First-principles data

## Mn6SiGeC2 (I-42m)
BEEF-vdW results
calculated electronic band gap: 0.00 eV

## chromium molybdenum vanadium nitride Cr2MoVN4 (P3m1), P3m1 order with 4% unlike pairs
DFT (PBEsol) results
calculated electronic band gap: 0.00 eV